DFT results

compound; space group; system; functional; remark; result
wurtzite AlN with Ca on 4.17% of the cation sites and O on 4.17% of the anion sites; -; stress-free, one quasi-random Al46Ca2N46O2 cell, uniform polarization reversal through the layered hexagonal structure; r2SCAN+rVV10; -; "volume per cation site (at the transition state) 19.98 Å³; c/a ratio (at the transition state) 1.290; theoretical band gap (at the transition state) 3.7 eV"
PSG with a cation fraction P/(P + Si) of 1/9 (model Si₃₂P₄O₇₄); -; reaction Si-O + H2O → Si-OH + H-O of one molecule with one Si-O bond, unreacted molecule beside one Si–O bond (1.62 Å, chosen for a low saddle-point energy), Si under attack 4-fold coordinated by O, leaving O 2-fold by Si at 132° to the bond; r2SCAN+rVV10; the glass is a bond-switching model; "distance from the attacked Si to the leaving O 1.66 Å; distance from the attacked Si to the molecule's O 1.98 Å; distance from the molecule's O to the transferred H 0.97 Å; distance from the leaving O to the transferred H 2.24 Å"
gas-phase dissociation WF6(PMe3) → WF6 + PMe3; -; -; r2SCAN-D4//ωB97X-D3(BJ); not checked against measurements; bond dissociation energy at 0 K 0.67 eV
BH₂F(a) → BH₂(a) + F(a) on the W(110) facet; -; -; RPBE//rev-vdW-DF2; -; "activation barrier from the adsorbed reactant 0.58 eV; energy of the transition state relative to the gas-phase reactant -1.12 eV"
LiRhIn2; Fm-3m; r2SCAN structure; r2SCAN; -; product ρλ of resistivity and mean free path (constant mean free path) 9.47 ×10⁻¹⁶ Ω m²
amorphous 1:3:6 indium-gallium-zinc oxide; -; "O atom (of a hydroxyl; neighbours Ga at 2.06 Å (which has 5 O), Zn at 2.07 Å (4 O), In at 2.36 Å (5 O); H at 0.976 Å; 0.98 Å from the defect) at an O vacancy holding two H (charge +2; as one H on metal and a hydroxyl; the missing O was bonded to 1 In, 1 Ga and 1 Zn; nearest metals Ga at 2.1 Å, Zn at 2.5 Å, In at 2.7 Å, Zn at 3.3 Å and Ga at 3.5 Å)"; HSE06 on r2SCAN geometries; "such values missed their lab check; a learned potential made the glass"; "quadrupole coupling C_Q of ¹⁷O -5.59 MHz; field-gradient asymmetry η 0.55"
gas-phase ion-pair formation e⁻ + Si(NEt2)(OMe)2 → Si(OMe)2⁺ + NEt2⁻ + e⁻; -; -; B2GP-PLYP-D3(BJ)//ωB97X-D3(BJ); not checked against measurements; thermochemical threshold energy at 0 K 9.69 eV
Al(CH3CH(CH2)CH3)2(CH2CHCH2) adsorbed on Al/Co-terminated CoAl(110); -; -; detailed balance with unit sticking on r2SCAN+rVV10//rev-vdW-DF2; "the same calculation in rev-vdW-DF2 missed its lab check on binding energies; a bond is so stretched that an adsorbate may be little more than its pieces; the program warned about an electronic state; some starts fell apart, so it may be short-lived; the slab's lower magnetic state isn't used"; "log10 of the desorption rate constant in s⁻¹ (200 °C) -17.5; log10 of the desorption rate constant in s⁻¹ (300 °C) -11.0; log10 of the desorption rate constant in s⁻¹ (400 °C) -6.5"
a free-standing (100) film of 3 cation layers cut from monoclinic (P21/c) Hf0.5Zr0.5O2; -; Hf and Zr in alternate planes, bare; r2SCAN+rVV10; "not checked against measurements; it may have no barrier to the lower form; only metastable"; "spacing between cation layers 1 and 2 (counted from the face with the higher vacuum level) 2.235 Å; spacing between cation layers 2 and 3 (counted from the face with the higher vacuum level) 2.691 Å"
bare (111) face of copper; -; inhibitor layer of hexanethiol (bound by HexSH → C6H13S* + ½ H2), cell footprint 1.48 nm²; optB88-vdW//r2SCAN+rVV10; r2SCAN+rVV10 missed its lab check on layers' densities and losses; "reaction energy per added molecule (from 4 to 4.7 per nm²) -1.52 eV; reaction energy per added molecule (from 4.7 to 5.4 per nm²) -1.33 eV; reaction energy per added molecule (from 5.4 to 6.1 per nm²) -1.78 eV; reaction energy per added molecule (from 6.1 to 6.7 per nm²) 2.32 eV"
bixbyite In2O3; Ia-3; F on O's site next to interstitial F, charge +1, spin 1/2, about C1 symmetry, nucleus: O with 4 In at 2.09 to 2.45 Å and 1 F at 2.39 Å, with the most spin; DD-PBE0 on HSE06 geometries; -; "isotropic ¹⁷O hyperfine coupling a -27.9 MHz; axial ¹⁷O hyperfine coupling b (A∥ = a + 2b) -79.2 MHz; quadrupole coupling eQVzz/h of ¹⁷O -8.69 MHz; net spin on the atom (in its Voronoi cell) 0.493 electrons"
GaN (wurtzite), Hf content 6.25% of cation sites, compensating cation vacancies 2.08% of cation sites; -; stress-free, single Ga₄₄Hf₃N₄₈ special quasirandom structure, lowest-barrier path found without constraints for polarization reversal in 48 formula units; PBEsol; not checked against measurements; switching barrier 98.5 meV per formula unit
TiN (100), bare; -; "reaction [CH3S]* + Ru(EtCp)2 → EtCp* + [CH3S]Ru(EtCp) (Ru(EtCp)2 = bis(ethylcyclopentadienyl)ruthenium) at a full inhibitor layer of methanethiol (bound by MeSH → CH3S* + ½ H2; 6.2 per nm²), less one molecule per cell,, A = 1.78 nm², P = 10 Pa"; transition-state theory on rev-vdW-DF2//r2SCAN+rVV10; "not checked against measurements; no saddle was found; the products lie above the transition state; with estimated vibrations"; "log10 of the net rate per site in s⁻¹, ignoring competing reactions (150 °C) -43.1; log10 of the net rate per site in s⁻¹, ignoring competing reactions (250 °C) -34.2; log10 of the net rate per site in s⁻¹, ignoring competing reactions (350 °C) -28.3"
Ir(111) slab with a p(2×2) array of O adatoms in threefold fcc positions (¼ monolayer); -; "surface O atom (bonded to H, and to Si of the adsorbate; 2.1 Å above the adsorbate-free surface's top heavy atom) beside reacted SiH3 (split into Si (on Ir and O), OH (with O from the slab, with no bond to the surface) and 2 × H (on Ir)), surface concentration Γ = 0.98 nm⁻²"; r2SCAN on r2SCAN+rVV10 geometries; other products may be lower; "Bader charge of O (ground state) -1.44 e; Bader charge of O (with the core hole, counting its charge) -0.89 e"
aqueous [Ga(CH4N2S)(H2O)5]³⁺; -; "octahedral, singlet, ligand bound by 1 S; ligand, in any protonation state: thiourea"; ωB97M-V/SMD//B3LYP-D4 with no outer waters; -; "HOMO energy -10.059 eV; LUMO energy (may be a diffuse state) 0.044 eV; continuum solvation energy -1843.4 kJ/mol; dipole moment (about the center of mass) 13.52 D"
substitutional Ge at the Rh site 0.2 Å below the Al/Rh-terminated RhAl(110) surface; -; -; r2SCAN+rVV10 on rescaled rev-vdW-DF2 geometries; the same calculation in rev-vdW-DF2 missed its lab check on pure metals; "substitution energy (Ge taken from solid Ge, Rh returned to solid Rh) 1.56 eV; segregation energy (from the like site 4.3 Å deep, negative if this site is favored) -2.42 eV"
amorphous SiCN:H with a hydrogen content of 39 at.% (simulation cell Si₃₆N₂₂C₂₈H₅₄); -; reaction Si-H + HCl → Si-Cl + H2 of one molecule with one Si-H bond, one representative site: d(Si–H) = 1.49 Å, attacked Si neighbors 1 H + 2 N + 1 C, leaving H neighbors 1 Si; r2SCAN+rVV10; "barely checked against measurements; the glass is a bond-switching model; probably about 0.2 eV too low, to judge by coupled cluster on molecules"; "transition-state energy (relative to the free gas and the empty glass) 1.29 eV; activation barrier (from the molecule's lowest state beside the bond) 1.59 eV"
gaseous CH2SH; -; name: sulfanylmethyl radical; ωB97M-V//ωB97X-D3(BJ); -; "C 2p share of the extra electron's orbital in the relaxed anion 79 %; H 1s share of the extra electron's orbital in the relaxed anion 10 %; C 2s share of the extra electron's orbital in the relaxed anion 6 %; root-mean-square radius of the extra electron's orbital in the relaxed anion 1.6 Å"
indium gallium zinc oxide; P2/m, #10; Os(Ga), cation-ordered cell, minimum-energy defect configuration for every charge state; r2SCAN; not checked against measurements; "transition level above valence band (+3/+2) 0.36 eV; pressure coefficient of the transition level's height above the valence band (+3/+2) -35 meV/GPa; pressure coefficient of the transition level's depth below the conduction band (+3/+2) 55 meV/GPa"
MgO(111) after surface hydroxylation, with 13.1 OH/nm² in bridging positions; -; "O atom (in C2F3O2; bonded to C; accepting 2 H bonds from O) of the adsorbed product of the step OH* + CF3COOH → O2CCF3* + H2O, surface concentration Γ = 1.09 nm⁻²"; r2SCAN ΔSCF on r2SCAN+rVV10 geometries; "its lab check passed, but had no case like this; the product may have lower forms"; initial-state part of the O 1s shift (relative to the substrate's own line) 2.70 eV
4H-carborundum; P6₃mc, #186; V(C), 4H polytype, charge +1, spin 1/2, on the quasi-cubic site of C, about Cs symmetry, nucleus: C with 4 Si at 1.86 to 1.89 Å, 3.74 Å from the atom with the most spin, mean of 2 alike; DD-PBE0 on HSE06 geometries; -; "isotropic ¹³C hyperfine coupling a 12.7 MHz; axial ¹³C hyperfine coupling b (A∥ = a + 2b) 2.44 MHz; net spin on the atom (in its Voronoi cell) 0.024 electrons"
amorphous Si₃N₄ with 4.3×10¹⁴ cm⁻² NH₂ and 4.3×10¹⁴ cm⁻² NH; -; "reaction [C5HF6O2]* + HfCl4 → Cl* + [C5HF6O2]HfCl3 at a full inhibitor layer of hexafluoroacetylacetone (enol) (bound by Hhfac + NH2* → C5HO2F6* + NH3; 1.7 per nm²), A = 1.16 nm², P = 10 Pa"; transition-state theory on optB88-vdW//r2SCAN+rVV10; "not checked against measurements; its edge-sharing tetrahedra may be unusually reactive; one patch of a glass that a learned potential made; the slab has a lower form; with estimated vibrations"; log10 of the rate constant of the reaction from the adsorbed state in s⁻¹ (250 °C) -2.0
HfO₂:Ba (Pca2₁, 3.12% cation-site substitution, 1.56% of O sites vacant for charge balance); -; fully relaxed, one Hf₃₁BaO₆₃ SQS, uniform switching through the tetragonal P4_2/nmc structure; r2SCAN+rVV10; -; "volume per cation site (at the transition state) 33.62 Å³; theoretical band gap (at the transition state) 4.5 eV"
first transition state in the aqueous cleavage of the Si-O bond of Si(OSiH3)2(NH2)-OSiH3 (a cluster model of silicon oxynitride) by water; -; "3 further explicit waters, in pure water, associative path; at this point: Si-O forms and 3 H transfers"; ωB97M-V/SMD//B3LYP-D4; -; "Si-O Wiberg bond order (bond to the leaving group) 0.55; intrinsic atomic orbital charge on the central Si 1.81 e; intrinsic atomic orbital charge on the leaving O -1.03 e; Si-O Wiberg bond order (forming bond) 0.49"